1. AlNbTe4 [P2/m, #10], 2D sheet, number of layers: 2: SCAN (remark: doubtful) D(E) averaged from about 0.2 eV below to about 0.2 eV above E_F 0.271 states/eV per atom
2. Sn2Si4C5Ge [Cm, #8], Va_C[0] center (site 4 of 5), 36-atom supercell, elemental reference states: PET-OMAD-S (machine-learned potential) ΔE_f 1.9 eV